First-principles data

SiHCl2 adsorbed on Ni/Si-terminated NiSi(111) precovered with 0.6 iPr-dad per nm², 1.54 nm² cell, iPr-dad: 1,4-diisopropyl-1,4-diazabutadiene by rev-vdW-DF2 (remark: this method missed its lab check on clean surfaces) → formation energy (against HCl(g), SiH4(g) and H2(g)) -2.81 eV
a-InGaZnO4 at a low density of 5.53 g/cm³, Ga atom (bonded to 4 O; 3.36 Å from the defect) at an O vacancy (charge 0; the missing O was bonded to 2 In and 2 Ga; nearest metals Ga at 1.8 Å, In at 1.9 Å, Ga at 2.4 Å, In at 2.6 Å and Ga at 3.4 Å) by r2SCAN (remark: not checked against measurements; a learned potential made the glass; with the core hole its sign may differ) → initial-state Ga 1s binding-energy shift (relative to its element's mean in the defect-free film) -0.15 eV, initial-state Ga 1s binding-energy shift (relative to the same atom without the defect) -0.04 eV
HfZrO4 [Pc], defect pair of C on the O site and C on the O site, polar orthorhombic phase, Hf and Zr in alternate (001) planes, charge -1, spin 1/2, on the O site with 2 Hf and 2 Zr at a mean 2.19 Å and the O site with 2 Hf and 2 Zr at a mean 2.19 Å, about C1 symmetry, nucleus: Hf with 6 O at 2.04 to 2.28 Å and 1 C at 2.48 Å, 3.55 Å from the atom with the most spin, mean of 2 alike by HSE06 (remark: hardly checked against measurements for such a metal; this charge is never the stable one; the orbital term is left out, and may be large; the isotropic part lacks core polarization) → principal ¹⁷⁷Hf hyperfine value (smallest in size) 72.4 MHz, principal ¹⁷⁷Hf hyperfine value (middle in size) 74.6 MHz, principal ¹⁷⁷Hf hyperfine value (largest in size) 90.0 MHz
a-TiSi2O6, reaction Si-O + NH3 → Si-NH2 + H-O of one molecule with one Si-O bond, for one 1.66 Å Si–O bond chosen for a low-energy transition state, attacked Si bonded to 4 O, leaving O bonded to 1 Si and 1 Ti with a bond angle of 142° by r2SCAN+rVV10 (remark: a learned potential made the glass; other bonds change too; counted from a lower form of the glass) → zero-point correction to the energy of the molecule beside the bond before it reacts (relative to the free gas and the empty glass) 0.15 eV, zero-point correction to the reaction energy (from the free gas and the empty glass) 0.10 eV
the reaction Ir(MeCp)(cod)* → Ir(cyclo[CCH2CH2CHCHCH2CH2CH])(MeCp)* + H* on Ir(211) precovered with 1.1 (MeCp) per nm², 1.82 nm² cell, cod: 1,5-cyclooctadiene by RPBE//rev-vdW-DF2 → energy of the transition state relative to the gas-phase reactant 0.22 eV
gaseous InC6H13O3 in the saturated vapor over solid In2(C4H7O3)2(Me)4 (C4H7O3 has SMILES COC(=O)C(C)[O-]), molecular crystal, space group P1, 1 formula unit per primitive cell by r2SCAN+rVV10//rev-vdW-DF2 (remark: the same calculation in rev-vdW-DF2 missed its lab check on differences between like compounds; melting and decomposition are ignored; a very soft mode may overstate the entropy and pressure) → mole fraction (at the temperature where the vapor pressure is 1 Torr) 1e-05
amorphous In-Ga-O with In:Ga = 2:1, In atom (with a share of the trapped electrons; neighbours O at 2.18, 2.18, 2.18 and 2.21 Å; nearest metal In at 2.82 Å; 1.88 Å from the defect) at an O vacancy with one H 2.6 Å away (charge -1; as H on metal; the missing O was bonded to 2 In and 1 Ga; the metals nearest to the vacant site are In at 1.4 Å, In at 1.9 Å, Ga at 2.2 Å, In at 3.4 Å and In at 3.4 Å) by LAK ΔSCF on r2SCAN geometries (remark: not checked against measurements; a learned potential made the glass; metals trap two of the electrons, and in HSE06 such forms are almost never as stable as charge +1; without the cell's charged background, about 0.2 eV higher per unit of positive charge) → core-level In 3d binding-energy shift (relative to its element's mean in the defect-free film) -0.26 eV
gas-phase proton-transfer reaction RuO(NH2)F3 + NH3 → RuO(NH2)2F2 + HF by CCSD(T)//ωB97X-D3(BJ) (remark: the same calculation in ωB97M-V missed its lab check on activation energies; its basis overbinds saddles with such heavy atoms, so the barrier is probably too low) → activation enthalpy at 298 K (from separated reactants, singlet path) -33.0 kJ/mol
hexagonal La2O3, defect pair of Y on the La site and an O vacancy defect, charge -1, spin 1/2, on the O site with 6 La at a mean 2.73 Å, about C1 symmetry, nucleus: O with 1 Y at 2.29 Å and 3 La at 2.31 to 2.35 Å, 4.56 Å from the atom with the most spin by HSE06 (remark: this charge is never the stable one; the defect's images may have set the spin's place) → principal ¹⁷O hyperfine value (smallest in size) 1.07 MHz, principal ¹⁷O hyperfine value (middle in size) 1.14 MHz, principal ¹⁷O hyperfine value (largest in size) -9.51 MHz, core-polarization part of the isotropic ¹⁷O hyperfine coupling 2.49 MHz
adsorbed layer of AlF on Al-terminated NiAl(100), periodic surface cell of 1.0 square nanometres by RPBE//rev-vdW-DF2 (remark: not checked against measurements) → mean adsorption energy per adsorbate (negative if bound) (1.0 per nm²) -2.34 eV, mean adsorption energy per adsorbate (negative if bound) (4.0 per nm²) -2.01 eV, mean adsorption energy per adsorbate (negative if bound) (8.0 per nm²) -1.89 eV, mean adsorption energy per adsorbate (negative if bound) (10.0 per nm²) -1.82 eV, mean adsorption energy per adsorbate (negative if bound) (11.0 per nm²) -1.75 eV, mean adsorption energy per adsorbate (negative if bound) (12.1 per nm²) -1.62 eV
Si(100)-(2×1), with one F on each dimer atom, etch step (*Si)2(*SiF)SiF → the surface without it + SiF2(g) (SiF2 leaving, with its neighbour's F; doped with P; P in place of a subsurface Si, two bonds from the site), 1.18 nm² cell by r2SCAN+rVV10 (remark: not checked against measurements; a state is metallic, and so sensitive to the k-mesh; for the first to leave a perfect terrace; for very heavy doping, and the dopant's effect is uncertain by about 0.1 eV) → reaction energy (to the adsorbed products, before desorption) 3.83 eV
Al3Hf [I4/mmm], free-standing (001) nanofilm (thickness 2.88 nm), tI8 D0₂₂ lattice, 13 layers thick, both surfaces Al-terminated, at 300 K, conduction along [010] by RPBE on rescaled r2SCAN geometries (remark: not checked against measurements) → ballistic conductance per width 16.3 G₀/nm, ballistic conductance per cross-sectional area 0.434 ×10¹⁵ S/m², ratio to the bulk's ballistic conductance per area 0.851, ratio to the bulk's conductivity (at the same constant relaxation time) 0.687
surface reaction CH3CH2I_ads → C2H5_ads + I_ads on Rh(111) with 3.0 × 10¹⁴ cm⁻² of preadsorbed CH2CHCH2, periodic surface cell of 1.01 square nanometres by RPBE//rev-vdW-DF2 (remark: any barrier to entering the layer is left out) → energy of the transition state relative to the gas-phase reactant 1.16 eV
interstitial H in amorphous In-Ga-Zn oxide (In:Ga:Zn = 10:1:1), mean over samples by HISS + transition-state theory with r2SCAN prefactors (remark: a learned potential made the glass; the activation energy is too high, to judge by measurements) → log10 of the defect's diffusivity in cm²/s (charge +1, at 100 °C) -21.4, log10 of the defect's diffusivity in cm²/s (charge +1, at 200 °C) -17.1, log10 of the defect's diffusivity in cm²/s (charge +1, at 300 °C) -14.3, log10 of the defect's diffusivity in cm²/s (charge +1, at 400 °C) -12.3
amorphous 1:1:4 indium-gallium-zinc oxide, Zn atom (bonded to 4 O; 2.68 Å from the defect) at an O vacancy with one H 3.6 Å away (charge -1; as H on metal; the missing O was bonded to 2 In and 2 Zn; the metals nearest to the vacant site are In at 1.8 Å, In at 2.1 Å, Zn at 2.3 Å, Zn at 2.4 Å and In at 3.5 Å) by LAK on r2SCAN geometries (remark: such values missed their lab check; a learned potential made the glass; it may ionize in a larger cell; metals trap two of the electrons, and in HSE06 such forms are almost never as stable as charge +1; the sign means little, as η is near 1) → quadrupole coupling C_Q of ⁶⁷Zn -20.3 MHz
Ga3AlP4 [P-43m], C on the Ga site, ordered alloy by r2SCAN with HSE06 band edges (remark: this method missed its lab check) → highest stable charge 1 e, lowest stable charge -1 e
SiH4* dissociation to SiH3* + H* on the (111) face of Si-terminated CoSi2 carrying 6.3 CH2CHCH2 per nm², periodic surface cell of 1.12 square nanometres by r2SCAN+rVV10//rev-vdW-DF2 (remark: not checked against measurements; the surface itself rearranges; the layer rearranges into a higher form than its reference, and a lower one may exist; the search may have missed a lower arrangement of the layer) → reaction energy (each species adsorbed separately) 0.27 eV
rutile SnO2 [P42/mnm], Ag on Sn's site, net spin 2 μB at charge -1 and 1 μB at charge -2 by r2SCAN (remark: one charge would lose its carrier to a band; such values missed their lab check) → relaxation energy (charge -1, from the geometry of charge -2) 0.75 eV, Huang Rhys factor (charge -1, from the geometry of charge -2) 13, effective phonon energy (charge -1, along the -1/-2 configuration coordinate) 48 meV, effective phonon energy (charge -2, along the -1/-2 configuration coordinate) 46 meV, emission width at 0 K (hole capture at charge -2) 0.48 eV
Mo(110), with half a layer of O in threefold hollows (2×1), Cl atom (in ClMoO2; bonded to Mo) of the adsorbed product of the step MoO2Cl2 → MoO2Cl* + Cl*, coverage 0.89 per nm² by PBEsol ΔSCF on r2SCAN+rVV10 geometries (remark: its lab check passed, but had no case like this; the product may have lower forms) → core-level Cl 2p3/2 binding energy (from the Fermi level, calibrated to one measured line) 198.19 eV
a-Al2O3 with 7.2 F/nm², ligand transfer F* + HCOOH → HCOO* + HF, which hands HCOO to a top Al atom (originally bonded to 2 O and 2 F), in-plane supercell area: 1.11 nm2 by HSE06-D3(BJ)//r2SCAN+rVV10 (remark: r2SCAN+rVV10 missed its lab check on barriers; no saddle was found; one patch of a glass that a learned potential made; the barrier may be largely the molecule's release from another site; the ligand ends on another atom; the surface is metastable, as it has a lower form) → activation barrier (from the adsorbed state) 1.05 eV
β-Si3N4(0001) termination carrying 6.0 NH2 + 6.0 NH per nm², C atom (in a molecule with no bond to the surface; bonded to 2 H and 2 C; one of 2 alike) of intact adsorbed Ru(EtCp)2, coverage 0.67 × 10¹⁴ cm⁻² by r2SCAN+rVV10 → bond length C-H 1.09 Å, shortest bond length C-C 1.50 Å, longest bond length C-C 1.53 Å, height above the adsorbate-free surface's top heavy atom 3.0 Å
4H-SiC [P63mc], defect pair of N on the C site and interstitial N, lowest-energy configuration for each charge state by HSE06 (remark: not checked against measurements) → change in formation energy at a hydrostatic volume change of -1.5% (charge +1, Fermi level at the valence band top) 180 meV, change in formation energy at a hydrostatic volume change of +1.5% (charge +1, Fermi level at the valence band top) -172 meV, change in formation energy at -2% biaxial strain in the (001) plane (charge +1, Fermi level at the valence band top) 558 meV, change in formation energy at +2% biaxial strain in the (001) plane (charge +1, Fermi level at the valence band top) -417 meV, change in formation energy at -1% strain under uniaxial stress along [100] in the most favourable orientation (charge +1, Fermi level at the valence band top) 55 meV, change in formation energy at +1% strain under uniaxial stress along [100] in the most favourable orientation (charge +1, Fermi level at the valence band top) -122 meV
wurtzite AlN, defect pair of Zn on the Al site and a N vacancy defect, M_tot = 0 μ_B at q = +2, M_tot = 1 μ_B at q = +1 by HSE06 → mass-weighted displacement ΔQ between the charge states (+2/+1) 2.97 amu^½ Å, largest displacement of an atom between the charge states (+2/+1) 0.32 Å
Ti(CH3)* dissociation to Ti(CH2)* and H* on C54-phase TiSi2(131) with mixed Si/Ti termination (indexed with a < b < c) by r2SCAN+rVV10//rev-vdW-DF2 (remark: this method puts whole depositions too far uphill) → reaction energy (each species adsorbed separately) 0.57 eV
V_P close to the coherent In0.5Ga0.5P/GaAs(001) heterointerface, In0.5Ga0.5P strained to GaAs, at a depth of 6.3 Å in the In0.5Ga0.5P from interface 1, with 2 Ga + 2 In as nearest neighbors by HSE06 (remark: one site in one model) → net spin moment (charge state +1) 0.00 μB, shortest distance across the vacancy, In-In (charge state +1) 3.05 Å
a C dangling bond (backed by three Si, a C adatom over a second-layer C) with B in place of the C near the interface of SiO2 on the polar faces of 4H-SiC, 0.4 Å into the amorphous SiO2 from interface 1, the Si face, (0001), of 4H-SiC against SiO2 by HISS (remark: one site in one model; not checked against measurements) → passivation reaction energy (negative if exothermic) exchanging atoms with α-rhombohedral B and graphite (Fermi level at mid-gap of 4H-SiC) -1.05 eV
freestanding (-111)-oriented monoclinic ZrO2 (P21/c) thin film with a thickness of 6 cation layers, bare, outermost cation layer doped with 1 La on Zr and 1 F on O sites per 44 Å² cell by PBEsol on r2SCAN+rVV10 geometries (remark: the same calculation in r2SCAN+rVV10 missed its lab check) → segregation energy from the film's middle (negative if favorable) -2.227 eV per La
α-cristobalite SiO2(101) with 4.9 F per nm², etch step (*O)SiF3 + HF(g) + NH3(g) → *OH + NH3(g) + SiF4(g) (HF breaking the last Si-O back bond, with NH3 as the proton's relay; once the site has reacted with 2 HF), 1.63 nm² cell by HSE06-D3(BJ)//r2SCAN+rVV10 (remark: not checked against measurements) → reaction energy (from the separated reactants to the separated products) -0.16 eV, reaction energy (from the separated reactants to the adsorbed products, before desorption) -1.24 eV, desorption energy of both gaseous products 1.08 eV
barium-doped Hf0.25Zr0.75O2, monoclinic P21/c polymorph, 6.25% cation-site substitution, 3.12% of O sites vacant as compensation, fully relaxed, single Zr23Hf7Ba2O62 SQS by HSE06 on r2SCAN+rVV10 geometries (remark: not checked against measurements) → highest filled level relative to the polar Pca21 phase's (aligned at the anions) -0.04 eV, lowest empty level relative to the polar Pca21 phase's (aligned at the anions) 0.02 eV
dissociation of adsorbed N2H4 into 2 adsorbed NH2 on Ru(0001) with 5.9 preadsorbed C2H5 per nm², periodic surface cell of 1.02 square nanometres by optB88-vdW//rev-vdW-DF2 (remark: the same calculation in rev-vdW-DF2 missed its lab check on clean surfaces' barriers) → activation barrier from the adsorbed reactant 0.25 eV, reverse activation barrier from the separately adsorbed products 1.91 eV, energy of the transition state less that on the clean surface, both relative to the gas 1.15 eV
monoclinic ZrO2 [P21/c], defect pair of Ga on the Zr site and Si on the Zr site, charge 0, spin 1/2, about C1 symmetry, nucleus: Si with 4 O at 1.64 to 1.66 Å, part of the defect, 2.88 Å from the atom with the most spin by HSE06 (remark: a lower, rearranged state exists) → net spin on the atom (in its Voronoi cell) -0.005 electrons, net s spin on the atom (in its PAW sphere) -0.002 electrons, net p spin on the atom (in its PAW sphere) -0.004 electrons, net d spin on the atom (in its PAW sphere) 0.001 electrons
diffusion of the Si self-interstitial along the coincidence interface of tetragonal MoSi2(110) with Si-terminated 3C-SiC(111), commensurate 4:9 interface supercell, rotated 0.1°, SiC strained -2%/-2.3% by RPBE (remark: the same calculation in r2SCAN missed its lab check; an idealized interface) → segregation energy from the same defect in bulk MoSi2 (negative if bound) -2.52 eV